hexagonal BaAg$_{5}$ (0001) grown on cubic Ir (111) by r2SCAN+rVV10 => work of separation per unit area 2.81 J/m², minimum atom–atom distance between film and substrate 2.64 angstrom, work function difference (BaAg$_{5}$ minus Ir) -3.39 eV
KTa0.75Nb0.25O3/Ba0.5Ca0.5HfO3 on KTa0.75Nb0.25O3(001) by a dielectric-dependent hybrid with spin–orbit coupling (remark: this method failed a lab check: barrier for electrons) => conduction band discontinuity ΔE$_{c}$ (positive if higher in Ba$_{0.5}$Ca$_{0.5}$HfO$_{3}$) 2.256 eV
P213 PtAl(111) on P-3m1 CaO2H2(0001) by r2SCAN+rVV10 (remark: this method failed a lab check: work of separation) => work of separation per unit area 0.88 J/m²
NbRh$_{3}$–AlGaAs$_{2}$ (110) interface by r2SCAN with HSE06 band edges (remark: this method failed its lab check) => n-type barrier height 0.82 eV, p-type barrier height 0.92 eV
SiC (110) [F$\bar{4}$3m] grown on ferroelectric orthorhombic ZrO$_{2}$ (110) by r2SCAN+rVV10 => work of separation per unit area 2.59 J/m², minimum atom–atom distance between film and substrate 1.67 angstrom, interface dipole 1.95 eV
film of Cu$_{3}$Fe on amorphous ZrO$_{2}$ by DFT (r2SCAN) (remark: a learned potential made the glass; this method failed a lab check: effective work function on HfO₂) => Φ$_{m}$,eff 4.074 eV
P4/mmm NbRu(101) on Pnma MgB4(101) by r2SCAN+rVV10 (remark: this method failed a lab check: work of separation) => work of separation per unit area 2.86 J/m²
stack of two Bi monolayers by r2SCAN+rVV10 => separation energy per unit area 0.383 J/m², interlayer shear stiffness 39.3 GPa/nm, spacing between the closest atomic planes of the two layers 2.659 angstrom